Calculated properties

1. Na2PdSe2 (Cmc21), (100) surface, 3.7 Å film: HSE06 calculated bandgap energy 2.06 eV
2. monoclinic VNiGe (P2_1/m), (0 1 0) face, t_film = 6.1 Å: LDA E_vac − EF 4.87 eV